crystal  space group  functional  remark  formation energy [eV/atom]  experimental value
Bi4O2S2TeSe  Cm, #8  rVV10  -  -0.67  -
YZn2Ge  Amm2, #38  DFT (PBEsol)  -  -0.45  -
SrGaH5  F-43m  HSE06 hybrid DFT  -  -0.20  -
Ra2MgCaSe4  P2/m, #10  r2SCAN meta-GGA  -  -1.95  -
ordered Cs0.5Rb0.5Te0.5Se0.5  P3m1, #156  r²SCAN+D3(BJ)  doubtful: it includes the strain energy of another functional's geometry  -1.08  -
Li2GeSSe2  Imm2  DFT (PBEsol)  -  -0.77  -
Sn3GeSi2  Imm2, #44  DFT (PBEsol)  -  0.12  -
KLiRbIrH6  F-43m, #216  HSE06 hybrid DFT  -  -0.32  -
ferroelectric NaNO2  -  PBEsol+D3(BJ)  -  -1.08  formation enthalpy = -358.7 kJ/mol (298 K)
LiAlSe2  I-42d  r²SCAN+D3(BJ)-ATM  -  -1.26  -
W3Si4  I4/mmm, #139  rVV10  -  -0.18  -
ZrTiN2O  C2/m, #12  r2SCAN meta-GGA  -  -2.26  -
CuNbO3  R-3, #148  WC  doubtful: it includes the strain energy of another functional's geometry  -1.92  -
NaAcPb2Se4  I4/mmm, #139  DFT (PBEsol)  -  -1.13  -
HfPdZn4  P6/mmm, #191  HSE06 hybrid DFT  doubtful: it includes the strain energy of another functional's geometry  -0.35  -
Cd3HgZn3Te7  R3m, #160  r2SCAN meta-GGA  -  -0.49  -
Bi3SbTe4S2  Pm, #6  r²SCAN+D3(BJ)  -  -0.32  -
RhNi2Sn  P4/mmm  r²SCAN+rVV10  -  -0.21  -
TiMoWAl  P4mm, #99  r2SCAN meta-GGA  -  -0.22  -
BeZnSi2Sb4  I-4  r²SCAN+SOC  -  0.01  -
ordered Ga0.4Al0.6N  R3m, #160  r2SCAN meta-GGA  -  -1.22  -
KNa2Au3As2  R-3m, #166  HSE06 hybrid DFT  -  -0.48  -
Cd5HgS6  P31m, #157  DFT (PBEsol)  -  -0.57  -
LaZnGa  Imm2, #44  PET-OMat-S (machine-learned potential)  -  -0.55  -